InP(110) deposited on Mg2GeO4(110) was studied in r2SCAN+rVV10 with HSE06 band edges, where its valence offset (film less substrate) equals 2.63 eV and its conduction offset (film less substrate) equals -1.23 eV.
Within r2SCAN+rVV10 with HSE06 band edges, R-3 CaSnO3(0001) on P63/mmc GaSe(0001) is found to have a valence offset (film less substrate) of -1.12 eV and a conduction offset (film less substrate) of 1.89 eV.
Within r2SCAN+rVV10 with HSE06 band edges, hexagonal MoTe2(0001) deposited on CdTe(111)B is found to have a valence offset (film less substrate) of -0.343 eV and a conduction offset (film less substrate) of -0.426 eV. Experiment gives the interface of MoTe2 with CdTe (zincblende) a valence band offset of 0.03 eV (MoTe2's edge is the higher, textured CdTe(111) film on MoTe2(0001), photoemission).
Within r2SCAN+rVV10 with HSE06 band edges, R-3m Sb2Te3(0001) on P63mc ZnS(0001)A [4H polytype] is found to have a valence offset (film less substrate) of 1.96 eV and a conduction offset (film less substrate) of -1.27 eV.
Li2Te(110) deposited on CuInSe2(110) was studied in r2SCAN+rVV10 with HSE06 band edges, where its valence offset (film less substrate) equals -0.528 eV and its conduction offset (film less substrate) equals 1.65 eV.
F-43m CdSe(110) on Fm-3m ZrO2(110) was studied in r2SCAN+rVV10 with HSE06 band edges, where its valence offset (film less substrate) equals 2.18 eV and its conduction offset (film less substrate) equals -1.42 eV.
ZrSe3(001) deposited on LiTaO3(11-20) was studied in r2SCAN+rVV10 with HSE06 band edges, where its valence offset (film less substrate) equals 2.50 eV and its conduction offset (film less substrate) equals -1.80 eV.
Within r2SCAN+rVV10 with HSE06 band edges, Pnna BiTaO4(010) on Cmcm Ta3N5(001), fit 2 is found to have a valence offset (film less substrate) of -1.64 eV and a conduction offset (film less substrate) of 0.338 eV.
AlAs(110) deposited on RuSb2(110) was studied in r2SCAN+rVV10 with HSE06 band edges, where its valence offset (film less substrate) equals -0.431 eV and its conduction offset (film less substrate) equals 1.03 eV.
La2SiO5(100) deposited on SrO(100) was studied in r2SCAN+rVV10 with HSE06 band edges, where its valence offset (film less substrate) equals -1.23 eV and its conduction offset (film less substrate) equals 0.234 eV.
P63mc GaN(0001)B on Pnma SrH2(001), fit 2 was studied in r2SCAN+rVV10 with HSE06 band edges, where its valence offset (film less substrate) equals 1.99 eV and its conduction offset (film less substrate) equals 0.975 eV.
Within r2SCAN+rVV10 with HSE06 band edges, SrCl2(110) deposited on Ge(110) is found to have a valence offset (film less substrate) of -3.71 eV and a conduction offset (film less substrate) of 2.27 eV.
BaSiO3(001) deposited on AgGaSe2(101) was studied in r2SCAN+rVV10 with HSE06 band edges, where its valence offset (film less substrate) equals -2.40 eV and its conduction offset (film less substrate) equals 2.67 eV.
Within r2SCAN+rVV10 with HSE06 band edges, CsS(101) deposited on InAs(110) is found to have a valence offset (film less substrate) of -1.60 eV and a conduction offset (film less substrate) of 0.813 eV.
Cu2CdSiTe4(110) deposited on Si2CN4(100) was studied in r2SCAN+rVV10 with HSE06 band edges, where its valence offset (film less substrate) equals 2.13 eV and its conduction offset (film less substrate) equals -2.50 eV.
Within r2SCAN+rVV10 with HSE06 band edges, Ge(110) deposited on GaP(110) is found to have a valence offset (film less substrate) of 1.23 eV and a conduction offset (film less substrate) of -0.313 eV. Measurements on the interface of Ge with GaP find a valence band offset of 0.8 eV (in size, photoemission) and a conduction band offset of 0.77 eV (in size, (110) face, amorphous Ge on GaP(110), photoemission).